Computed values

Task: estimate the r2SCAN result for Dy2Mo3Si4 (P21/c).
Answer: volumetric mass density 8.02 g cm⁻³, decomposition energy (negative if stable) -74 meV atom⁻¹ and DOS at EF 0.33 per eV per atom

Q: What does r2SCAN+rVV10 give for HfNiAs2 (P63/mmc)?
A: The volumetric mass density is 9.65 g cm⁻³, the decomposition energy (negative if stable) is 26 meV atom⁻¹, the atomization energy per atom is 5.17 eV/atom and the DOS at EF is 0.32 per eV per atom.